{"formula": "titanium dichloride", "sg": "Fmm2, #42", "case": "Zr substituting for Ti, 1 of 12 replaced", "xc": "r2SCAN+D3(BJ)", "substitution energy [eV]": -0.47}